Relaxed structures from a DFT study of Ge on In's site at the perfect screw dislocation in InP (F-43m)

They can include metastable forms and reference structures, such as a clean host or a free molecule. Learned potentials proposed many of the starting structures, and made any amorphous part.

The defect in the dipole's cell (GeIn287P288, charge +1), relaxed in r2SCAN:
576
Lattice="22.1075 -20.4519 2.0873 21.4886 20.4519 -2.0897 0 0 16.707" pbc="T T T"
In 31.322 10.639 -1.019
P 14.397 9.723 -0.795
P 28.901 9.831 -0.784
In 14.39 7.165 -0.702
P 26.49 6.436 -0.594
P 21.648 9.806 -0.568
In 16.805 10.589 -0.637
In 24.056 10.68 -0.609
P 16.805 13.146 -0.607
In 26.462 14.107 -0.636
P 19.25 6.377 -0.54
In 21.655 7.251 -0.518
P 24.051 13.237 -0.54
In 19.21 14.021 -0.512
In 19.278 3.825 -0.378
P 19.189 16.575 -0.35
In 21.588 17.462 -0.327
In 17.102 0.406 -0.039
In 42.376 0.418 0.025
In 24.182 0.458 -0.045
P 21.495 20.007 -0.025
P 14.772 -0.534 0.052
In 6.022 0.496 0.106
P 26.746 -3.804 0.414
In 14.701 -3.076 0.416
P 5.917 3.036 0.416
In 29.164 -2.963 0.518
In 37.425 3.748 0.45
P 35.016 2.815 0.626
P 12.35 -4.05 0.741
In 8.326 3.848 0.68
In 12.287 -6.567 0.821
P 8.329 6.416 0.785
P 31.63 -7.219 0.859
In 32.555 7.218 0.925
P 10.748 9.779 1.02
P 32.551 9.777 1.032
In 10.746 7.211 1.134
P 9.84 -7.255 1.186
In 34.028 -6.378 1.231
P 33.992 -3.777 1.321
P 30.126 6.455 1.28
In 13.171 10.59 1.251
In 27.693 10.697 1.33
P 13.231 2.889 1.383
In 30.113 3.922 1.39
P 15.614 6.34 1.423
P 27.698 13.259 1.416
P 11.152 -0.615 1.525
In 18.023 7.203 1.532
In 25.275 7.287 1.498
P 18.019 9.761 1.468
P 25.278 9.842 1.468
In 20.426 10.633 1.523
In 15.585 13.997 1.465
P 4.944 -3.786 1.643
In 36.435 -3.038 1.63
In 7.343 -2.878 1.565
P 27.723 3.034 1.642
In 15.626 3.78 1.587
P 22.872 6.408 1.578
P 20.418 13.189 1.576
In 22.824 14.064 1.568
P 20.493 2.966 1.742
In 22.888 3.854 1.736
P 22.791 16.616 1.744
P 36.248 -0.492 1.981
In 13.461 0.381 2.008
In 27.735 0.495 2.017
P 18.206 -0.467 2.117
P 25.374 -0.409 2.087
In 20.596 0.422 2.069
In 38.694 0.383 2.09
In 2.386 0.455 2.081
P 7.237 -0.356 2.172
P 20.807 -17.486 2.404
In 23.21 -16.599 2.412
P 23.109 -3.832 2.397
In 18.283 -3.017 2.39
P 15.886 -3.897 2.53
In 25.508 -2.949 2.456
P 38.649 2.92 2.507
In 4.719 3.877 2.522
P 23.181 -14.044 2.565
In 18.329 -13.261 2.606
In 25.589 -13.176 2.646
In 20.736 -9.824 2.616
P 20.73 -7.265 2.562
In 23.136 -6.388 2.573
P 15.915 -14.143 2.71
P 18.326 -10.702 2.669
P 25.587 -10.614 2.673
P 28 -7.179 2.724
In 15.894 -6.452 2.668
P 30.449 -3.768 2.706
In 11.039 -3.022 2.7
In 27.994 -9.742 2.817
P 9.553 3.124 2.841
In 33.77 3.711 2.827
In 13.486 -9.864 2.887
P 13.49 -7.31 2.924
In 30.421 -6.348 2.909
P 33.757 6.286 2.953
In 9.484 0.588 3.091
Ge 31.259 0.544 3.167
In 31.33 10.665 3.156
P 35.283 -7.302 3.298
In 8.628 -6.334 3.318
P 11.983 6.348 3.273
P 31.334 2.914 3.425
In 11.988 3.775 3.395
In 28.902 7.288 3.396
P 14.38 9.767 3.386
P 28.909 9.843 3.396
P 8.665 -3.761 3.516
In 32.808 -3.003 3.482
In 14.392 7.201 3.478
In 16.797 10.606 3.54
In 26.46 14.096 3.533
P 19.241 6.358 3.638
P 26.492 6.444 3.582
P 21.645 9.795 3.609
In 24.053 10.67 3.569
P 16.79 13.166 3.57
P 24.051 13.226 3.635
P 37.681 -3.898 3.691
P 16.852 2.919 3.723
In 26.499 3.894 3.721
In 21.646 7.239 3.659
In 19.199 14.032 3.668
In 3.705 -2.951 3.778
In 40.083 -3.021 3.833
P 24.11 3.005 3.838
In 19.259 3.801 3.803
P 19.167 16.588 3.833
In 21.57 17.471 3.856
P 39.993 -0.472 4.111
P 29.164 -0.279 4.051
In 16.897 0.382 4.141
P 3.534 -0.417 4.162
P 21.818 -0.443 4.168
In 35.214 0.404 4.203
In 42.388 0.419 4.162
In 5.907 0.455 4.247
In 24.191 0.461 4.153
P 21.459 20.017 4.162
P 14.459 -0.489 4.254
P 24.426 -17.451 4.481
In 19.574 -16.648 4.514
P 19.5 -3.876 4.486
In 21.897 -2.989 4.466
In 19.517 -6.431 4.647
P 26.772 -3.749 4.588
In 14.635 -3.035 4.59
P 32.842 -0.546 4.63
P 5.943 3.018 4.595
In 37.428 3.781 4.645
P 19.553 -14.091 4.678
P 26.802 -14.019 4.739
In 21.962 -13.208 4.659
P 21.96 -10.648 4.706
In 24.37 -9.77 4.748
P 17.114 -7.312 4.74
P 24.373 -7.205 4.678
In 29.18 -2.856 4.674
In 14.694 -13.311 4.836
In 17.111 -9.869 4.771
In 26.783 -6.323 4.779
In 29.21 -13.169 4.927
P 14.704 -10.753 4.928
P 29.209 -10.611 4.921
P 12.195 -3.781 4.89
P 35.022 2.898 4.858
In 8.326 3.964 4.902
P 31.634 -7.244 5.04
In 12.232 -6.374 4.989
P 8.316 6.499 4.975
In 32.541 7.203 5.088
In 31.63 -9.807 5.155
P 10.751 9.796 5.2
P 32.546 9.766 5.196
In 10.754 7.23 5.309
P 9.834 -7.221 5.366
In 34.076 -6.532 5.386
P 30.135 6.373 5.43
P 34.127 -4 5.452
In 13.167 10.611 5.461
In 27.681 10.699 5.502
P 13.213 2.827 5.593
In 30.12 3.805 5.571
P 15.607 6.317 5.592
P 18.017 9.756 5.637
P 25.273 9.833 5.646
P 27.679 13.252 5.596
In 7.367 -2.925 5.715
In 18.016 7.195 5.707
In 25.271 7.278 5.678
In 20.426 10.631 5.696
P 20.423 13.19 5.745
In 15.579 13.997 5.659
In 22.831 14.068 5.74
P 4.954 -3.803 5.812
In 36.495 -3.071 5.797
P 27.703 3.041 5.821
In 15.612 3.75 5.773
P 22.867 6.407 5.755
P 20.495 2.965 5.915
In 22.891 3.855 5.909
P 22.806 16.624 5.909
In 9.462 0.55 6.043
In 27.854 0.517 6.148
P 18.199 -0.48 6.212
P 36.525 -0.529 6.154
P 25.454 -0.393 6.238
In 20.581 0.418 6.204
P 7.122 -0.418 6.298
In 38.873 0.397 6.257
In 2.368 0.454 6.294
In 13.356 0.344 6.44
In 18.268 -3.024 6.546
P 20.803 -17.489 6.573
In 23.205 -16.605 6.581
P 23.125 -3.823 6.581
In 25.524 -2.932 6.64
P 23.182 -14.049 6.737
P 20.737 -7.257 6.744
P 15.873 -3.912 6.66
P 38.68 2.924 6.675
In 4.714 3.876 6.672
In 18.336 -13.247 6.783
In 25.59 -13.175 6.821
P 25.583 -10.616 6.847
In 20.741 -9.816 6.795
In 15.889 -6.467 6.825
In 23.144 -6.381 6.751
P 15.924 -14.117 6.903
P 18.331 -10.69 6.852
P 27.99 -7.198 6.894
P 30.412 -3.787 6.855
P 32.899 -0.561 6.921
In 13.479 -9.872 7.019
In 27.995 -9.761 6.986
P 13.477 -7.315 7.017
P 9.542 2.987 6.97
In 33.735 3.799 7.049
In 30.403 -6.354 7.07
In 11.044 -3.129 7.131
P 33.768 6.359 7.138
In 31.322 10.639 7.329
In 32.832 -3.085 7.421
P 11.969 6.341 7.444
P 35.267 -7.278 7.542
In 8.607 -6.354 7.509
In 11.94 3.774 7.547
In 28.9 7.276 7.527
P 11.152 -0.614 7.615
P 31.344 2.998 7.644
In 14.39 7.17 7.649
P 14.396 9.729 7.551
P 28.901 9.83 7.554
P 8.614 -3.796 7.73
In 16.804 10.593 7.716
In 24.057 10.679 7.745
P 16.802 13.151 7.744
In 26.463 14.107 7.716
P 19.251 6.376 7.815
P 26.493 6.429 7.756
In 21.656 7.25 7.838
P 21.649 9.806 7.787
P 24.051 13.236 7.814
In 19.208 14.023 7.841
P 37.663 -3.9 7.909
In 3.721 -2.938 7.945
P 16.885 2.934 7.904
In 26.5 3.878 7.924
In 40.064 -3.022 8.029
P 24.104 3.002 8.014
In 19.28 3.824 7.977
P 19.186 16.578 8.001
In 21.586 17.462 8.025
In 35.129 0.366 8.125
P 3.622 -0.399 8.336
P 21.786 -0.434 8.328
P 28.931 -0.411 8.302
In 17.103 0.406 8.313
In 24.181 0.455 8.284
P 21.492 20.008 8.321
P 14.773 -0.534 8.404
P 39.976 -0.478 8.359
In 42.365 0.418 8.373
In 6.023 0.497 8.46
In 21.881 -2.981 8.634
In 31.262 0.567 8.566
P 24.417 -17.448 8.658
In 19.59 -16.634 8.692
P 19.481 -3.863 8.657
In 21.968 -13.21 8.832
In 19.509 -6.42 8.822
P 26.753 -3.8 8.77
In 14.701 -3.076 8.768
P 5.917 3.036 8.769
In 37.416 3.754 8.801
P 19.56 -14.083 8.852
P 26.805 -14.017 8.916
P 21.959 -10.653 8.881
In 17.107 -9.848 8.949
In 24.367 -9.783 8.926
P 17.101 -7.29 8.918
P 24.361 -7.225 8.857
In 29.161 -2.924 8.872
In 14.7 -13.255 9.018
In 26.769 -6.357 8.957
P 35.01 2.837 8.989
In 8.326 3.848 9.033
In 29.207 -13.145 9.136
P 14.69 -10.693 9.105
P 29.213 -10.588 9.109
P 12.35 -4.05 9.092
P 8.328 6.416 9.137
P 31.63 -7.21 9.213
In 12.287 -6.567 9.172
In 31.639 -9.783 9.335
In 32.554 7.239 9.278
P 10.748 9.779 9.372
P 32.553 9.796 9.385
P 9.84 -7.255 9.536
In 10.745 7.212 9.486
In 34.023 -6.352 9.576
P 30.116 6.504 9.616
In 13.17 10.592 9.598
P 33.983 -3.749 9.666
P 13.231 2.889 9.736
In 30.116 3.978 9.702
In 27.697 10.694 9.676
P 15.614 6.341 9.774
In 25.282 7.284 9.849
P 18.018 9.762 9.82
P 25.281 9.84 9.82
P 27.7 13.257 9.766
In 15.58 14.002 9.816
In 7.343 -2.878 9.918
P 11.153 -0.615 9.878
In 15.627 3.781 9.939
P 22.877 6.406 9.931
In 18.024 7.204 9.886
In 20.426 10.634 9.876
P 20.417 13.19 9.928
In 22.824 14.064 9.921
P 4.945 -3.787 9.996
In 36.429 -3.023 9.979
P 27.74 3.021 9.997
P 20.496 2.966 10.096
In 22.893 3.851 10.091
P 22.79 16.617 10.097
P 36.241 -0.477 10.311
In 27.699 0.462 10.346
P 25.335 -0.418 10.425
In 13.463 0.381 10.361
In 20.601 0.422 10.417
In 38.687 0.388 10.434
In 2.384 0.454 10.433
P 18.209 -0.465 10.469
P 7.238 -0.357 10.525
P 23.1 -3.838 10.748
In 18.285 -3.014 10.742
P 20.805 -17.487 10.754
In 23.208 -16.601 10.764
In 25.497 -2.955 10.804
P 23.18 -14.046 10.917
P 20.726 -7.267 10.914
In 23.132 -6.392 10.924
P 15.887 -3.893 10.882
P 38.651 2.925 10.853
In 4.718 3.875 10.875
In 18.332 -13.259 10.958
In 25.588 -13.177 10.998
P 18.327 -10.7 11.021
P 25.588 -10.616 11.026
In 20.736 -9.825 10.968
In 15.896 -6.447 11.02
P 15.92 -14.135 11.064
P 28.002 -7.181 11.078
P 30.459 -3.757 11.066
In 11.04 -3.022 11.052
In 13.489 -9.853 11.239
In 27.995 -9.743 11.169
P 9.552 3.123 11.193
In 33.788 3.782 11.184
P 13.492 -7.301 11.276
In 30.422 -6.336 11.262
P 33.786 6.346 11.306
In 9.485 0.587 11.444
In 31.277 0.597 11.518
In 31.333 10.674 11.511
P 35.281 -7.299 11.64
P 11.983 6.347 11.626
In 8.629 -6.334 11.67
In 11.987 3.774 11.748
In 28.901 7.304 11.747
P 14.379 9.766 11.735
P 31.353 3.129 11.757
In 14.391 7.2 11.829
P 28.91 9.857 11.751
P 8.666 -3.761 11.869
In 32.832 -3.022 11.869
P 26.497 6.442 11.935
In 16.796 10.607 11.892
In 24.056 10.669 11.921
P 16.788 13.167 11.92
In 26.463 14.091 11.887
P 37.678 -3.892 12.038
P 19.243 6.358 11.991
In 21.649 7.238 12.011
P 21.647 9.795 11.962
P 24.052 13.225 11.988
In 19.198 14.034 12.02
In 3.705 -2.953 12.131
P 16.854 2.92 12.076
In 26.513 3.89 12.064
In 40.08 -3.017 12.185
P 24.119 3.006 12.194
In 19.26 3.801 12.156
P 19.166 16.59 12.184
In 21.569 17.472 12.209
P 29.034 -0.36 12.421
P 39.996 -0.467 12.455
P 3.533 -0.418 12.514
P 21.812 -0.442 12.523
In 16.902 0.383 12.495
In 42.391 0.42 12.511
In 24.184 0.462 12.502
P 21.459 20.018 12.515
P 14.463 -0.486 12.608
In 35.265 0.386 12.565
In 5.906 0.453 12.6
P 24.424 -17.452 12.833
P 19.499 -3.873 12.839
In 21.895 -2.989 12.818
In 19.575 -16.648 12.866
P 26.736 -3.789 12.939
In 14.637 -3.032 12.944
P 5.942 3.016 12.949
P 19.552 -14.091 13.03
In 21.961 -13.213 13.011
P 24.357 -7.222 13.031
In 19.52 -6.427 13
In 29.13 -2.887 13.015
In 37.441 3.785 12.994
P 26.8 -14.022 13.092
P 21.954 -10.654 13.059
In 17.122 -9.856 13.124
In 24.364 -9.782 13.101
P 17.118 -7.301 13.093
In 26.765 -6.35 13.132
P 32.956 -0.61 13.07
In 14.717 -13.278 13.188
P 12.197 -3.777 13.243
P 35.04 2.892 13.189
In 29.209 -13.173 13.28
P 14.716 -10.726 13.282
P 29.206 -10.616 13.274
In 12.234 -6.369 13.343
In 8.325 3.961 13.256
P 8.314 6.495 13.329
P 31.634 -7.251 13.391
In 32.551 7.22 13.441
In 31.627 -9.813 13.507
P 10.75 9.79 13.553
P 32.55 9.78 13.554
P 9.836 -7.213 13.721
In 34.083 -6.57 13.747
In 10.753 7.225 13.662
P 34.147 -4.048 13.822
P 30.132 6.429 13.803
In 13.171 10.593 13.819
P 13.213 2.827 13.947
In 30.114 3.873 13.898
P 15.606 6.317 13.945
In 27.684 10.696 13.863
In 25.274 7.279 14.028
P 18.016 9.757 13.988
P 25.274 9.834 14
In 20.426 10.631 14.047
P 27.68 13.251 13.953
In 15.582 13.988 14.015
In 7.367 -2.926 14.069
In 15.612 3.751 14.125
P 22.87 6.407 14.108
In 18.016 7.195 14.058
P 20.422 13.191 14.096
In 22.831 14.068 14.092
P 4.955 -3.806 14.165
In 36.502 -3.082 14.156
P 27.718 3.044 14.175
P 20.497 2.966 14.269
In 22.893 3.854 14.261
P 22.806 16.624 14.262
In 9.461 0.549 14.396
P 36.576 -0.537 14.515
In 27.799 0.508 14.465
P 18.203 -0.478 14.569
P 25.418 -0.401 14.608
In 20.585 0.42 14.564
In 38.911 0.402 14.616
In 2.368 0.454 14.647
P 7.121 -0.419 14.652
In 13.357 0.344 14.793
P 20.803 -17.488 14.926
In 23.205 -16.607 14.935
P 23.114 -3.828 14.937
In 18.27 -3.022 14.902
P 15.875 -3.909 15.015
In 25.513 -2.944 14.989
P 38.688 2.926 15.028
In 4.713 3.875 15.026
P 23.181 -14.051 15.092
In 18.341 -13.245 15.138
In 20.742 -9.817 15.149
P 20.733 -7.259 15.099
In 23.139 -6.385 15.105
In 25.589 -13.179 15.176
P 18.333 -10.688 15.206
P 25.58 -10.621 15.202
P 27.984 -7.209 15.247
In 15.892 -6.462 15.179
P 30.404 -3.804 15.199
P 15.931 -14.112 15.255
In 27.993 -9.77 15.341
P 32.987 -0.64 15.325
P 9.542 2.985 15.324
In 13.484 -9.863 15.374
P 13.479 -7.307 15.372
In 30.399 -6.37 15.422
In 33.787 3.789 15.369
In 11.044 -3.129 15.486
P 33.771 6.348 15.487
In 32.833 -3.167 15.789
P 11.968 6.34 15.798
P 35.274 -7.299 15.905
In 8.608 -6.354 15.865
In 11.939 3.773 15.901
In 28.899 7.279 15.909
P 11.152 -0.614 15.97
P 31.36 3.052 15.989
P 8.615 -3.796 16.085
P 37.671 -3.908 16.267
In 3.722 -2.939 16.297
P 16.884 2.934 16.258
In 26.496 3.888 16.262
In 40.069 -3.024 16.384
P 24.105 3.003 16.37
In 35.199 0.346 16.49
In 31.154 0.6 16.617
P 39.99 -0.48 16.724
P 3.621 -0.4 16.69
P 21.789 -0.433 16.693
P 28.889 -0.441 16.66
P 24.416 -17.449 17.012
In 19.597 -16.631 17.047
P 19.481 -3.863 17.013
In 21.881 -2.98 16.992
P 19.562 -14.081 17.208
In 21.97 -13.209 17.187
P 21.959 -10.653 17.236
P 24.358 -7.226 17.211
In 19.509 -6.42 17.177
P 26.804 -14.019 17.271
In 17.108 -9.85 17.303
In 24.367 -9.784 17.28
P 17.101 -7.291 17.273
In 26.766 -6.362 17.307
In 14.703 -13.257 17.368
In 29.206 -13.148 17.491
P 14.69 -10.696 17.459
P 29.212 -10.592 17.464
In 31.639 -9.791 17.689
